First-principles data

1. Pb4Te3Se in Pm-3m: GFN1-xTB (tight binding) (remark: doubtful: the cell and its end members may not have kept one structure) E_mix (ref. PbSe and PbTe, both Fm-3m) 26.61 meV atom⁻¹